Relaxed structures from a DFT study of Fe on Al's site at the As core of the 30° Shockley partial in AlAs (F-43m)

They can include metastable forms and reference structures, such as a clean host or a free molecule. Learned potentials proposed many of the starting structures, and made any amorphous part.

The defect in the dipole's cell (Al287As288Fe, charge +1, net moment 4 μB), relaxed in r2SCAN:
576
Lattice="21.4726 -19.6914 0.9582 20.3661 19.6914 -0.876 0 0 16.0645" pbc="T T T"
As 12.513 9.41 -0.372
Al 14.848 10.222 -0.257
Al 28.768 10.245 -0.314
As 17.218 6.14 -0.202
As 24.184 6.134 -0.168
Al 19.539 6.951 -0.169
Al 26.489 6.959 -0.222
As 19.513 9.407 -0.188
As 26.465 9.409 -0.233
Al 21.833 10.223 -0.182
As 14.876 12.692 -0.239
As 21.834 12.678 -0.152
Al 17.211 13.505 -0.163
Al 24.149 13.498 -0.181
As 21.943 2.855 -0.083
Al 17.282 3.685 -0.132
Al 24.245 3.681 -0.105
As 24.169 15.947 -0.11
As 17.274 15.969 -0.083
Al 19.614 16.803 -0.055
Al 15.236 0.414 0.036
Al 22.067 0.4 0.043
As 12.998 -0.457 0.109
Al 26.906 -2.876 0.242
Al 13.004 -2.915 0.27
As 29.34 -6.964 0.392
As 31.687 -3.611 0.388
Al 10.742 -6.294 0.457
Al 31.666 -6.11 0.483
As 10.771 -3.889 0.461
As 8.403 -7.012 0.59
Al 6.102 -2.895 0.683
Al 34.046 -2.86 0.804
As 6.182 -0.466 0.869
Al 3.961 0.409 0.95
As 41.263 -0.423 1.047
Al 38.971 0.416 1.099
As 34.247 -0.396 1.166
As 4.255 2.862 1.212
Al 6.629 3.632 1.328
As 6.661 6.116 1.386
Al 34.578 3.78 1.462
As 34.594 6.216 1.503
Al 9 6.917 1.563
Al 11.345 10.248 1.614
As 9.542 -0.568 1.726
As 11.438 2.811 1.678
As 32.26 3.043 1.665
As 13.709 6.135 1.713
Al 29.95 7.018 1.66
As 29.942 9.456 1.674
Al 13.752 3.671 1.788
Al 27.7 3.702 1.846
As 20.707 6.133 1.848
As 27.661 6.153 1.779
Al 16.036 6.951 1.791
Al 23.021 6.952 1.84
As 16.023 9.414 1.764
As 22.994 9.406 1.823
Al 18.35 10.227 1.817
Al 25.306 10.228 1.784
As 18.366 12.689 1.847
As 25.303 12.678 1.811
As 18.458 2.861 1.899
As 25.413 2.858 1.908
Al 20.771 3.678 1.914
Al 20.691 13.51 1.865
As 20.743 15.969 1.946
Al 23.069 16.807 1.926
As 30.123 -0.427 2.028
Al 11.749 0.376 2.029
Al 25.554 0.405 2.031
As 16.307 -0.414 2.102
As 23.258 -0.425 2.054
Al 18.608 0.408 2.062
Al 32.265 0.673 2.105
As 18.764 -16.816 2.191
Al 21.091 -15.988 2.161
As 21.15 -13.528 2.242
As 21.082 -3.693 2.185
Al 16.433 -2.869 2.208
Al 23.395 -2.88 2.194
Al 16.543 -12.677 2.299
Al 23.479 -12.715 2.258
As 23.496 -10.251 2.285
As 16.537 -10.227 2.325
Al 18.853 -9.416 2.283
Al 25.825 -9.441 2.332
As 18.826 -6.961 2.266
As 25.815 -6.975 2.304
Al 14.18 -6.156 2.343
Al 21.142 -6.15 2.253
As 14.136 -3.701 2.299
As 28.103 -3.693 2.288
Al 30.429 -2.868 2.34
Al 28.142 -6.161 2.376
Al 9.55 -2.955 2.37
As 30.496 -10.289 2.475
Al 11.895 -9.439 2.458
As 11.88 -6.997 2.488
As 32.839 -6.957 2.519
Al 7.243 -6.184 2.609
Al 35.184 -6.176 2.719
As 7.25 -3.744 2.658
As 35.241 -3.706 2.796
Fe 7.54 0.435 2.752
Al 37.6 -2.896 2.892
As 2.843 -0.423 2.965
Al 0.559 0.416 3.014
As 37.817 -0.436 3.091
Al 35.548 0.41 3.153
As 7.848 2.822 3.33
As 35.685 2.874 3.425
Al 33.439 7.013 3.532
Al 10.178 3.599 3.618
As 10.196 6.086 3.599
As 12.518 9.419 3.645
Al 31.106 3.848 3.684
As 31.108 6.267 3.664
Al 12.516 6.94 3.699
Al 28.78 10.253 3.698
As 14.943 2.856 3.836
As 28.868 2.877 3.847
As 17.212 6.133 3.815
As 24.192 6.137 3.847
Al 19.535 6.949 3.848
Al 26.496 6.969 3.792
As 19.516 9.409 3.828
As 26.473 9.419 3.782
Al 14.85 10.23 3.761
Al 21.836 10.23 3.834
As 14.872 12.7 3.782
Al 24.167 13.518 3.832
As 21.949 2.857 3.931
Al 17.27 3.673 3.887
Al 24.249 3.683 3.91
As 21.848 12.689 3.863
Al 17.207 13.506 3.857
As 17.261 15.97 3.944
As 24.222 15.977 3.906
Al 28.959 0.416 4.027
Al 19.599 16.802 3.965
As 19.802 -0.42 4.063
As 26.687 -0.43 4.074
Al 15.071 0.407 4.074
Al 22.097 0.403 4.053
As 22.229 -16.814 4.163
Al 17.631 -15.979 4.215
Al 24.572 -15.999 4.178
As 17.609 -3.694 4.211
As 24.577 -3.701 4.224
Al 19.914 -2.874 4.184
As 12.739 -0.426 4.174
As 17.678 -13.52 4.291
As 24.634 -13.533 4.267
Al 19.999 -12.701 4.258
Al 26.972 -12.723 4.334
As 20.007 -10.242 4.288
Al 15.381 -9.419 4.345
Al 22.33 -9.43 4.289
As 15.356 -6.97 4.335
As 22.31 -6.969 4.27
Al 24.633 -6.162 4.298
Al 17.665 -6.149 4.276
Al 12.947 -2.877 4.292
Al 26.895 -2.882 4.263
As 26.997 -10.252 4.353
As 13.072 -10.245 4.433
As 29.342 -6.96 4.407
As 31.7 -3.615 4.402
Al 29.331 -9.442 4.458
Al 10.685 -6.129 4.476
Al 31.671 -6.114 4.498
As 10.633 -3.645 4.475
As 8.396 -6.992 4.601
Al 6.175 -2.857 4.712
Al 34.071 -2.885 4.8
As 6.416 -0.405 4.809
Al 4.105 0.405 4.947
As 41.213 -0.424 5.079
Al 38.93 0.419 5.139
Al 32.234 0.674 5.09
As 34.375 -0.437 5.153
As 4.277 2.87 5.218
Al 6.633 3.688 5.28
As 6.664 6.152 5.396
Al 34.59 3.776 5.453
As 34.598 6.212 5.519
As 32.282 3.023 5.648
Al 9.008 6.929 5.568
Al 11.348 10.254 5.63
As 11.401 2.793 5.711
As 13.698 6.119 5.733
Al 29.947 7.023 5.693
As 29.94 9.46 5.695
Al 13.738 3.65 5.816
Al 27.696 3.705 5.844
As 27.658 6.156 5.795
Al 16.029 6.941 5.808
As 16.02 9.406 5.778
As 22.992 9.405 5.838
Al 18.349 10.222 5.832
Al 25.305 10.223 5.799
As 25.296 12.673 5.83
As 18.463 2.861 5.911
As 25.41 2.859 5.926
Al 20.775 3.678 5.927
As 20.709 6.133 5.862
Al 23.022 6.951 5.853
As 18.368 12.685 5.86
Al 20.694 13.509 5.877
Al 23.07 16.813 5.925
As 30.241 -0.387 6.018
Al 18.62 0.407 6.043
As 20.747 15.969 5.954
As 16.325 -0.421 6.051
As 23.246 -0.426 6.087
Al 25.538 0.406 6.07
As 18.754 -16.813 6.211
Al 21.081 -15.984 6.178
As 21.08 -3.694 6.207
Al 16.436 -2.875 6.206
Al 23.393 -2.881 6.214
As 21.146 -13.524 6.259
Al 16.546 -12.677 6.314
Al 23.475 -12.706 6.271
As 16.537 -10.227 6.346
As 23.496 -10.244 6.3
Al 18.854 -9.417 6.301
Al 25.825 -9.434 6.349
As 18.825 -6.962 6.287
As 25.82 -6.967 6.32
Al 14.185 -6.165 6.342
Al 21.142 -6.151 6.272
As 14.14 -3.712 6.274
As 28.118 -3.68 6.3
Al 30.446 -2.839 6.342
Al 11.645 0.389 6.256
Al 11.895 -9.442 6.439
As 11.882 -7.001 6.429
Al 28.148 -6.152 6.392
As 30.499 -10.28 6.49
As 32.839 -6.952 6.539
Al 7.237 -6.207 6.632
Al 9.534 -3.003 6.614
Al 35.18 -6.166 6.741
As 7.229 -3.766 6.707
As 35.227 -3.692 6.83
Al 37.585 -2.884 6.916
As 2.855 -0.413 6.918
Al 7.335 0.426 6.944
Al 0.569 0.42 6.994
As 37.745 -0.418 7.133
As 9.525 -0.599 7.245
Al 35.464 0.465 7.224
As 7.777 2.848 7.318
As 35.667 2.907 7.451
Al 33.435 7.019 7.545
Al 10.161 3.597 7.641
As 10.174 6.081 7.615
Al 31.107 3.768 7.682
As 31.122 6.209 7.673
Al 12.506 6.932 7.714
As 12.514 9.412 7.66
Al 28.769 10.243 7.715
As 14.969 2.857 7.85
As 17.218 6.141 7.831
Al 26.489 6.959 7.81
As 19.515 9.409 7.845
As 26.465 9.409 7.799
Al 14.849 10.223 7.775
As 14.876 12.693 7.793
Al 24.152 13.503 7.85
As 21.943 2.854 7.949
As 28.852 2.892 7.857
Al 17.285 3.684 7.9
Al 24.246 3.681 7.927
As 24.184 6.134 7.864
Al 19.54 6.952 7.864
Al 21.834 10.226 7.85
As 21.837 12.683 7.88
Al 17.212 13.505 7.869
As 17.273 15.969 7.95
As 24.172 15.959 7.923
Al 29.032 0.455 7.996
Al 19.612 16.805 7.977
As 12.989 -0.461 8.144
As 19.763 -0.418 8.084
As 26.748 -0.419 8.076
Al 15.234 0.413 8.068
Al 22.067 0.4 8.074
As 22.233 -16.811 8.172
Al 17.626 -15.976 8.237
Al 24.574 -15.989 8.18
As 17.592 -3.69 8.228
As 24.586 -3.695 8.239
Al 19.901 -2.873 8.2
As 17.678 -13.518 8.31
As 24.633 -13.526 8.278
Al 19.999 -12.7 8.276
As 20.01 -10.242 8.305
Al 22.332 -9.428 8.307
As 22.315 -6.968 8.286
Al 24.637 -6.157 8.314
Al 17.654 -6.146 8.292
Al 13.014 -2.922 8.302
Al 26.906 -2.876 8.275
Al 26.97 -12.719 8.353
As 13.053 -10.225 8.447
As 26.996 -10.25 8.372
Al 15.371 -9.417 8.361
As 15.342 -6.964 8.353
As 29.34 -6.959 8.425
As 31.687 -3.61 8.421
Al 29.331 -9.442 8.475
Al 10.745 -6.301 8.485
Al 31.667 -6.107 8.516
As 10.777 -3.893 8.484
As 8.403 -7.013 8.616
Al 6.108 -2.898 8.732
Al 34.046 -2.859 8.837
As 6.147 -0.43 8.893
Al 3.909 0.437 8.987
As 41.257 -0.422 9.082
Al 38.967 0.417 9.133
As 34.247 -0.395 9.198
As 4.238 2.882 9.241
Al 6.604 3.675 9.316
As 6.655 6.14 9.416
Al 34.578 3.78 9.494
As 34.594 6.216 9.534
Al 9.001 6.922 9.593
Al 11.346 10.248 9.646
As 11.44 2.815 9.702
As 32.26 3.043 9.698
As 13.707 6.134 9.745
Al 29.95 7.015 9.69
As 29.943 9.453 9.703
As 9.592 -0.615 9.778
Al 13.761 3.672 9.821
As 27.661 6.152 9.811
Al 16.036 6.95 9.824
As 16.022 9.413 9.796
Al 18.35 10.226 9.85
Al 25.306 10.224 9.816
As 25.301 12.676 9.842
As 18.46 2.86 9.931
As 25.413 2.858 9.94
Al 20.773 3.677 9.946
Al 27.7 3.701 9.878
As 20.708 6.133 9.88
Al 23.021 6.951 9.872
As 22.993 9.406 9.855
As 18.365 12.689 9.879
Al 20.691 13.509 9.898
As 20.74 15.969 9.978
Al 23.064 16.803 9.959
As 16.311 -0.416 10.13
As 23.258 -0.425 10.086
As 30.123 -0.426 10.061
Al 11.784 0.397 10.076
Al 18.611 0.408 10.091
Al 25.554 0.405 10.063
Al 32.265 0.674 10.14
As 18.762 -16.815 10.224
Al 21.087 -15.985 10.193
As 21.082 -3.693 10.217
Al 16.439 -2.872 10.238
Al 23.396 -2.88 10.226
As 21.148 -13.526 10.276
Al 16.544 -12.677 10.331
Al 23.476 -12.711 10.29
As 23.495 -10.248 10.319
Al 18.853 -9.417 10.315
As 18.826 -6.962 10.298
As 25.814 -6.972 10.339
Al 21.142 -6.15 10.286
As 14.143 -3.707 10.329
As 28.103 -3.692 10.321
As 16.537 -10.228 10.358
Al 25.822 -9.437 10.368
Al 14.184 -6.163 10.374
Al 28.141 -6.16 10.41
Al 9.566 -3.016 10.415
Al 30.429 -2.868 10.372
As 30.496 -10.286 10.508
Al 11.898 -9.445 10.487
As 11.884 -7.004 10.515
As 32.839 -6.957 10.552
Al 7.244 -6.205 10.639
As 7.255 -3.759 10.69
Al 35.183 -6.176 10.751
As 35.24 -3.707 10.828
Al 7.496 0.407 10.777
Al 37.598 -2.896 10.924
As 2.831 -0.425 11.002
As 37.814 -0.436 11.124
Al 0.545 0.418 11.052
Al 35.546 0.411 11.186
As 7.821 2.817 11.313
As 35.684 2.875 11.458
Al 10.191 3.58 11.648
As 10.182 6.068 11.63
Al 33.439 7.012 11.564
Al 31.106 3.848 11.716
As 31.107 6.267 11.697
Al 12.51 6.929 11.732
As 12.513 9.409 11.677
Al 28.781 10.245 11.728
As 17.212 6.132 11.847
Al 26.496 6.967 11.824
As 26.472 9.417 11.814
Al 14.846 10.224 11.794
As 14.869 12.695 11.814
As 14.946 2.854 11.868
As 28.868 2.877 11.88
Al 17.273 3.673 11.92
Al 24.249 3.682 11.942
As 24.192 6.136 11.879
Al 19.535 6.949 11.88
As 19.515 9.408 11.86
Al 21.836 10.228 11.866
As 21.847 12.688 11.895
Al 17.205 13.504 11.889
Al 24.166 13.511 11.867
As 24.218 15.972 11.937
As 21.949 2.856 11.964
As 17.259 15.967 11.975
Al 19.595 16.8 11.999
As 19.803 -0.42 12.094
As 26.686 -0.43 12.106
Al 15.086 0.405 12.105
Al 22.098 0.403 12.085
Al 28.958 0.416 12.059
As 22.224 -16.813 12.196
Al 17.63 -15.978 12.249
Al 24.563 -15.992 12.216
As 17.61 -3.695 12.244
Al 19.915 -2.875 12.217
As 12.757 -0.432 12.205
As 17.677 -13.52 12.325
As 24.63 -13.529 12.302
Al 19.998 -12.701 12.292
As 20.006 -10.241 12.322
Al 22.329 -9.429 12.324
As 22.309 -6.969 12.303
Al 24.632 -6.161 12.333
Al 17.665 -6.15 12.308
As 24.576 -3.701 12.257
Al 12.958 -2.885 12.322
Al 26.894 -2.882 12.296
Al 26.967 -12.723 12.375
As 26.996 -10.253 12.388
Al 15.381 -9.42 12.378
As 15.357 -6.971 12.368
As 29.341 -6.961 12.441
As 31.699 -3.616 12.435
As 13.072 -10.245 12.466
Al 29.33 -9.444 12.493
Al 10.693 -6.149 12.508
Al 31.671 -6.115 12.531
As 10.65 -3.669 12.513
As 8.4 -7.001 12.631
Al 6.179 -2.9 12.747
Al 34.07 -2.886 12.833
As 6.429 -0.439 12.849
Al 4.094 0.401 12.977
As 41.207 -0.427 13.114
Al 32.234 0.674 13.123
As 34.374 -0.437 13.187
Al 38.925 0.419 13.173
As 4.27 2.86 13.249
Al 6.626 3.654 13.331
As 6.666 6.126 13.422
Al 34.59 3.776 13.487
As 34.597 6.213 13.552
Al 9.006 6.918 13.606
As 11.4 2.785 13.743
As 32.281 3.023 13.681
Al 29.947 7.023 13.726
As 29.94 9.46 13.729
Al 11.345 10.249 13.663
Al 13.737 3.648 13.847
As 13.696 6.116 13.766
As 27.658 6.156 13.828
Al 16.028 6.94 13.841
As 16.018 9.405 13.811
Al 25.304 10.22 13.832
As 18.464 2.861 13.944
Al 27.696 3.705 13.876
As 20.709 6.133 13.894
Al 23.021 6.95 13.885
As 22.992 9.403 13.871
Al 18.348 10.221 13.865
As 18.367 12.683 13.892
As 25.296 12.668 13.863
Al 20.692 13.506 13.911
As 25.41 2.859 13.958
Al 20.775 3.677 13.959
As 20.745 15.966 13.984
Al 23.07 16.807 13.963
As 16.331 -0.421 14.085
As 23.245 -0.425 14.12
As 30.24 -0.387 14.051
Al 18.624 0.407 14.075
Al 25.538 0.406 14.102
As 18.753 -16.813 14.245
Al 21.081 -15.985 14.216
As 21.079 -3.693 14.241
Al 16.436 -2.875 14.239
Al 23.393 -2.88 14.247
As 21.145 -13.525 14.293
Al 16.545 -12.676 14.348
Al 23.474 -12.708 14.311
As 23.495 -10.245 14.335
Al 18.853 -9.416 14.335
As 18.824 -6.961 14.321
Al 21.14 -6.151 14.306
As 14.141 -3.712 14.311
As 28.118 -3.68 14.333
Al 11.652 0.376 14.281
As 16.536 -10.227 14.38
Al 25.826 -9.437 14.386
As 25.82 -6.97 14.354
Al 14.185 -6.165 14.376
Al 28.148 -6.153 14.425
Al 30.445 -2.84 14.375
As 30.497 -10.289 14.522
Al 11.896 -9.445 14.474
As 11.884 -7.005 14.468
As 32.837 -6.956 14.571
Al 9.544 -3.006 14.642
Al 7.242 -6.219 14.663
As 7.241 -3.785 14.737
Al 35.179 -6.169 14.774
As 35.226 -3.694 14.862
Al 37.584 -2.886 14.949
As 2.862 -0.421 14.95
Al 0.576 0.417 15.023
Al 7.371 0.397 15.009
As 9.564 -0.616 15.239
As 37.744 -0.419 15.167
Al 35.464 0.464 15.256
As 7.783 2.829 15.359
As 35.667 2.907 15.483
As 10.174 6.073 15.649
Al 33.434 7.02 15.579
Al 10.163 3.586 15.683
Al 31.107 3.769 15.715
As 31.122 6.211 15.707
Al 12.504 6.929 15.749
As 14.967 2.858 15.882
As 28.851 2.892 15.89
Al 29.031 0.455 16.028
As 19.762 -0.417 16.118
As 26.748 -0.419 16.108
As 22.238 -16.815 16.205
Al 24.582 -16.001 16.229
Al 19.899 -2.872 16.234
Al 17.626 -15.976 16.27
As 17.677 -13.519 16.342
As 24.637 -13.536 16.31
Al 19.999 -12.701 16.31
As 20.01 -10.242 16.338
Al 22.332 -9.429 16.34
As 22.314 -6.968 16.319
Al 24.637 -6.157 16.346
Al 17.653 -6.145 16.326
As 17.591 -3.688 16.263
As 24.586 -3.695 16.271
Al 26.977 -12.739 16.39
As 26.999 -10.264 16.402
Al 15.369 -9.415 16.395
As 15.34 -6.962 16.388
As 13.052 -10.224 16.483
Al 29.331 -9.447 16.508
